Computed values

- Ga1 Rh1 Ru1 Ta1 (space group F-43m): PET-OMat-S (machine-learned potential) lowest Γ-point phonon frequency excluding acoustic modes (imaginary reported as negative) 137.2 cm⁻¹
- W2Rh2CuAl3 (space group P4mm): LAK volume 14.8 Å3/atom